HSE predicts that PbSrTi2O6 in P4/mmm (at 20 GPa) has a calculated smallest valence-to-conduction band gap at the same k-point of 2.626 eV.

PBE+D3(BJ) predicts that monoclinic TiSn₂Se₆ in C2/m, monoclinic (under uniaxial strain of -1% in the [010] direction) has a volume of 23.9 A^3/atom.

vdW-DF-C09 predicts that trigonal CdZn₅O₆ in P3m1, trigonal has a calculated energy band gap of 0.24 eV.

GGA-PBEsol gives rhombohedral divanadium nitride (V₂N) in R3̄m, rhombohedral a density of electronic states g(E) within roughly 0.2 eV on either side of the Fermi level of 0.809 states/eV per atom and a mean magnitude of the group velocity on the Fermi surface of 3.016 10⁵ m/s.

GGA-PBEsol predicts that tetragonal NaLaHf₂O₆ in P4/mmm, tetragonal (pressure: 3 GPa) has a volume of 13.3 A^3/atom.

GGA-PBEsol gives rhombohedral RbYF₄ in R3̄m, rhombohedral an average electron effective mass of 0.52 m₀.

PET-MAD-S 1.6 (machine-learned potential) predicts that cubic aluminium phosphide (AlP) in F4̄3m, cubic (at the lattice parameters of AlAs) has a compression modulus of 53 GPa. In the lab, unstrained AlP (F-43m) shows a bulk modulus of 95 GPa.

GGA-PBEsol predicts that tetragonal HfZrTi₂O₈ in P4̄m2, tetragonal has a calculated energy band gap of 2.37 eV.